Computed values

compound & symmetry & system & method & remark & result \\
\hline
Cu$_3$VSe$_2$Te$_2$ & I$\bar{4}$m2 & - & MACE-MPA-0 (machine-learned potential) & - & formation energy from the elements -0.37 eV per atom \\
VMoPd$_8$ & P4/m & cell parameters taken from VMoNi$_8$ & AM05 & - & electronic density of states near the Fermi level (within about 0.2 eV) 0.684 states/eV per atom \\
PdAu$_2$F$_5$ & C2/m & +2% strain along the [100] axis, no transverse cell relaxation & r2SCAN+D3(BJ) & doubtful & min. Au–1NN distance 2.089 angstrom; maximum distance from Au to its first-shell neighbors 2.089 angstrom \\
CaLaInSn & Amm2 & - & LDA & - & formation energy from the elements -0.68 eV per atom \\